First-principles data

[r²SCAN-D4/SMD//B3LYP-D4] aqueous cleavage of the Si-O bond of Si(OH)-O at a corner of the cube Si8O12, whose other corners bear H (a cluster model of SiO2) by HF with H3O⁺, associative reaction path, 1 M etchant as a preformed complex, 3 added explicit waters (remark: this method missed its lab check): Gibbs energy of the reactant complex relative to the separated reactants (25 °C) = 30.1 kJ/mol, Gibbs energy of the first transition state relative to the separated reactants (Si-F forms and H transfer, 25 °C) = 72.7 kJ/mol, Gibbs energy of the intermediate relative to the separated reactants (adduct, 25 °C) = 64.6 kJ/mol, Gibbs energy of the product complex relative to the separated reactants (25 °C) = 9.7 kJ/mol
[PBE0-D3(BJ)/SMD//B3LYP-D4] Si nitride Si-N scission by HF (Si(OH)3-NHSiH3 cluster, aqueous phase), explicit solvation by 4 further H2O, 1 mol dm⁻³ etchant, by an associative mechanism (remark: this method missed its lab check): Gibbs energy of the reactant complex relative to the separated reactants (25 °C) = 15.9 kJ/mol, Gibbs energy of the first transition state relative to the separated reactants (Si-F forms, 25 °C) = 55.2 kJ/mol, Gibbs energy of the intermediate relative to the separated reactants (adduct, 25 °C) = -3.5 kJ/mol, Gibbs energy of the second transition state relative to the separated reactants (Si-N breaks, 25 °C) = 8.9 kJ/mol, Gibbs energy of the product complex relative to the separated reactants (25 °C) = -35.1 kJ/mol
[r²SCAN-D4/SMD//B3LYP-D4] reaction of the OH⁻ anion with AlCl2(H2O)–AsH2 (model compound for AlAs) that cleaves the Al–As linkage in water, reactants plus 3 explicit H2O, etchant conc. 1 M, hydrolysis route (remark: this method missed its lab check; includes the metal's uptake of water; the metal may hold too few waters): Gibbs energy of the reactant complex relative to the separated reactants (25 °C) = -75.4 kJ/mol, Gibbs energy of the first transition state relative to the separated reactants (Al-As breaks, 25 °C) = -40.6 kJ/mol, Gibbs energy of the intermediate relative to the separated reactants (with the bond broken and no new group other than water on the metal, 25 °C) = -75.1 kJ/mol, Gibbs energy of the product complex relative to the separated reactants (25 °C) = -149.1 kJ/mol
[LC-ωPBE-D3(BJ)/SMD//B3LYP-D4] Si–O bond cleavage in SiH(OH)2–OSiH3 (hydrogen silsesquioxane cluster model) by HF with H3O⁺ in aqueous solution, associative reaction path, 1 M etchant as a preformed complex, 3 added explicit waters (remark: this method missed its lab check): Gibbs energy of the reactant complex relative to the separated reactants (25 °C) = 23.1 kJ/mol